First-principles data

Q: What does HSE06 give for a lithium atom occupying an antimony lattice site in BiSbTe₃ in P2/m, #10 (atomically ordered alloy) (remark: a further charge may be stable; this method missed its lab check)?
A: The q_max (stable charge states) is 0.00 e and the q_min (lowest stable charge state) is -2 e.

Q: What does r2SCAN+rVV10 with HSE06 band edges give for tantalum at an interstitial site in 2H-molybdenum ditelluride (remark: a lower state may be missing)?
A: The q_max (stable charge states) is 1 e and the q_min (lowest stable charge state) is -1 e.